Formula & Symmetry & Theory & Equilibrium volume V$_{0}$ from ML force field relaxation only (no DFT relaxation) [Å³ per atom] & E$_{f}$ (MLIP energy and geometry, not DFT-relaxed) [eV per atom] & Energy relative to competing phases from a machine-learning potential, on a geometry optimized with the potential but not with DFT [meV/atom] \\
\hline
Ca1 Fe1 Si4 & Cmcm, orthorhombic & a learned potential, on a structure that the potential relaxed and DFT didn't & 17.32 & -0.105 & 254 \\
W2IrC & R-3m & a learned potential, on a structure that the potential relaxed and DFT didn't & 12.93 & 0.067 & 319 \\
Co2 La1 & I4$_{1}$/amd, tetragonal & a learned potential, on a structure that the potential relaxed and DFT didn't & 19.17 & -0.004 & 41 \\
Cu1 N2 Re1 & P6$_{3}$/mmc, hexagonal & a learned potential, on a structure that the potential relaxed and DFT didn't & 9.91 & 0.280 & 304 \\
MnFe3B3 & Pnma & a learned potential, on a structure that the potential relaxed and DFT didn't & 8.66 & -0.285 & 22 \\
Ta2OsSi & P42/n & a learned potential, on a structure that the potential relaxed and DFT didn't & 15.65 & -0.483 & 58 \\
Ba3 O9 Sc4 & P$\bar{6}$c2, hexagonal & a learned potential, on a structure that the potential relaxed and DFT didn't & 14.61 & -3.553 & 79 \\